First-principles data

Q: What does r²SCAN give for a Zn atom (bonded to 4 O; 3.72 Å from the defect) at an O vacancy holding one H (charge -1; as H on metal; the missing O was bonded to 1 Ga and 3 Zn; nearest metals Zn at 2.0 Å, Ga at 2.2 Å, Zn at 2.5 Å, Zn at 2.5 Å and Zn at 2.7 Å) in InGaZnO4 (amorphous, low density, 5.53 g/cm³) (remark: not checked against measurements; a learned potential made the glass; it may ionize in a larger cell; metals trap two of the electrons, and in HSE06 such forms are almost never as stable as charge +1; without the cell's charged background, about 0.2 eV higher per unit of positive charge; with the core hole its sign may differ)?
A: The ΔEB(Zn 1s, initial state) with respect to the pristine-film Zn average is -0.45 eV and the initial-state contribution to the Zn 1s binding energy shift, referenced to the same atom with no defect present is -0.22 eV.